Calculated properties

Formula	Case	Theory	Remark	Result
W(110) (clean surface)	reaction [C4H9S]* + HfI4 → I* + [C4H9S]HfI3 at a full inhibitor layer of butanethiol (bound by BuSH → C4H9S* + ½ H2; 6.1 per nm²), less one molecule per cell,, surface cell area 1.48 nm²	rev-vdW-DF2//r²SCAN+rVV10	not checked against measurements; the reference layer relaxed to a lower form	ΔE_rxn (separated reactants → adsorbed products) 0.11 eV; reaction energy including product desorption, relative to the separated reactants 1.05 eV
Mo(110) (clean surface)	reaction [C5H4N]* + MoF6 → F* + [C5H4N]MoF5* at a full inhibitor layer of pyridine (bound by pyridine → C5H4N* + ½ H2; 4.6 per nm²), 10 Pa gas pressure, 1.54 nm² cell	transition-state theory on rev-vdW-DF2//r²SCAN+rVV10	not checked against measurements; each molecule is taken to wait as the bound ion; from a constrained structure, not a true saddle; the adsorbed precursor is ionized, so this holds only at about one per cell; the product can fall back, so it assumes a further step that takes 1 s; with estimated vibrations	common logarithm of the net per-site reaction rate in s⁻¹ at 250 °C, competition from other reactions ignored -9.7; common logarithm of the net per-site reaction rate in s⁻¹ at 400 °C, competition from other reactions ignored -7.7; common logarithm of the net per-site reaction rate in s⁻¹ at 550 °C, competition from other reactions ignored -6.7
bare NiAl(110) surface	reaction Hf(OtBu)4 → C16H35HfO4* + H* (by C-H scission; Hf(OtBu)4 = tetrakis(tert-butoxo)hafnium), surface cell area 0.92 nm²	rev-vdW-DF2//r²SCAN+rVV10	r2SCAN+rVV10 missed its lab check on barriers; crowded by its periodic images	reaction barrier from the adsorbed state 0.97 eV; transition-state energy relative to the separated reactants -0.61 eV
a-Ta₂O₅ with an OH site density of 4.7 sites/nm²	reaction [C4H9S]* + MoCl5 → Cl* + [C4H9S]MoCl4 at a full inhibitor layer of butanethiol (bound by BuSH + OH* → C4H9S* + H2O; 3.1 per nm²), less one molecule per cell,, 10 Pa gas pressure, 1.27 nm² cell	transition-state theory on r²SCAN+rVV10	not checked against measurements; one patch of a glass that a learned potential made; the slab has a lower form; with estimated vibrations	E_a(from adsorbed state, 400 °C) in the Arrhenius rate law 0.13 eV; base-10 logarithm of the unimolecular rate constant from the adsorbed state in s⁻¹ at 400 °C 12.2; common logarithm of the rate coefficient for the reverse process (per second) at 400 °C 12.2
Ru(0001) (clean surface)	reaction Ru(tmm)(CO)3 → C7H5O3Ru* + H* (by C-H scission; Ru(tmm)(CO)3 = tricarbonyl(trimethylenemethane)ruthenium) at a full inhibitor layer of butylsilane (bound by SiH3(nBu) → SiC4H10* + H2; 6.3 per nm²), 10 Pa gas pressure, 1.57 nm² cell	transition-state theory on optB88-vdW//r²SCAN+rVV10	not checked against measurements; a surface atom is drawn up, over an unknown barrier; from a constrained structure, not a true saddle; the final products' energy is unknown; the reference layer relaxed to a lower form; with estimated vibrations	common logarithm of the net per-site reaction rate in s⁻¹ at 150 °C, competition from other reactions ignored -94.1; common logarithm of the net per-site reaction rate in s⁻¹ at 250 °C, competition from other reactions ignored -76.3; common logarithm of the net per-site reaction rate in s⁻¹ at 350 °C, competition from other reactions ignored -64.2
TiN(111), with a full layer of O in the places of the next N, and H on one O in three	(1,3-cyclohexadiene)(p-cymene)ruthenium adsorbed, 0.93 nm² cell, gas at 10 Pa	transition-state theory on r²SCAN+rVV10	not checked against measurements; crowded by its periodic images	lg θ_eq for molecular adsorption at 250 °C, with no reactions considered -2.3
amorphous Al2O3 with 7.2 OH per nm², carrying the product of O-H* + CoCp(CO)2 → O-Co(CO)2* + CpH	H2 adsorbed, 1.11 nm² cell	HSE06-D3(BJ)//r²SCAN+rVV10	not checked against measurements; one patch of a glass that a learned potential made; the slab has a lower form	ΔE_ads for the molecularly adsorbed state (negative = stable) -0.12 eV
surface-hydroxylated (1̄11)-oriented monoclinic HfO₂ carrying 2.3 terminally bound and 2.3 bridged OH per nm²	reaction O-H* + RuCp2 → O-Ru(C5H5)* + CpH (RuCp2 = bis(cyclopentadienyl)ruthenium), surface cell area 1.31 nm²	rev-vdW-DF2//r²SCAN+rVV10	r2SCAN+rVV10 missed its lab check on barriers; the reference surface relaxed to a lower form	reaction barrier from the adsorbed state 1.81 eV; transition-state energy relative to the separated reactants 1.16 eV
Cu(111) (clean surface)	reaction Ru(acac)3 → Ru(acac)2* + acac* (Ru(acac)3 = tris(acetylacetonato)ruthenium), 10 Pa gas pressure, 1.48 nm² cell	transition-state theory on optB88-vdW//r²SCAN+rVV10	r2SCAN+rVV10 missed its lab check on sticking probabilities; a lower, reacted state exists; the saddle may be that of another motion	E_a(from adsorbed state, 250 °C) in the Arrhenius rate law 0.41 eV; base-10 logarithm of the unimolecular rate constant from the adsorbed state in s⁻¹ at 250 °C 8.7; common logarithm of the rate coefficient for the reverse process (per second) at 250 °C 3.3; base-10 logarithm of the per-site forward rate in s⁻¹ at 250 °C, assuming no reverse reaction -1.1
hydroxylated m-ZrO₂(1̄11) surface (bridging OH density 4.5 nm⁻²) with the adsorbed O-MoOF₃* formed by O-H* + MoOF₄ → O-MoOF₃* + HF	reaction MoOF3* + H2 → MoHOF2* + HF, surface cell area 1.33 nm²	HSE06-D3(BJ)//r²SCAN+rVV10	not checked against measurements	ΔE_rxn (separated reactants → adsorbed products) 0.80 eV; reaction energy including product desorption, relative to the separated reactants 1.24 eV; energy of desorption of the volatile product 0.44 eV
θ-TaN(0001) with every next-layer N site taken by NH	reaction N-H* + SiMe3(NMe2) → N-SiMe3* + HNMe2 (SiMe3(NMe2) = (dimethylamino)trimethylsilane), 10 Pa gas pressure, 0.89 nm² cell	transition-state theory on r²SCAN+rVV10	this method missed its lab check on sticking probabilities; a structure isn't fully relaxed	E_a(from adsorbed state, 250 °C) in the Arrhenius rate law 2.86 eV; log10 of the forward prefactor in s⁻¹ at 250 °C, with the adsorbed state as the initial state 9.6; base-10 logarithm of the unimolecular rate constant from the adsorbed state in s⁻¹ at 250 °C -17.9; common logarithm of the rate coefficient for the reverse process (per second) at 250 °C -17.6; log10 of the probability of reaction per gas-surface collision at 250 °C -29.9
Co(0001) (clean surface)	reaction MoCl5 → MoCl4* + Cl* at a full inhibitor layer of trimethoxy(propyl)silane (bound by Si(nPr)(OMe)3 → SiC6H15O3* + ½ H2; 1.4 per nm²), less one molecule per cell,, surface cell area 1.47 nm²	optB88-vdW//r²SCAN+rVV10	not checked against measurements; an unconfirmed saddle; its electronic state is in doubt	transition-state energy relative to the separated reactants -4.05 eV; reaction barrier from the adsorbed state 0.22 eV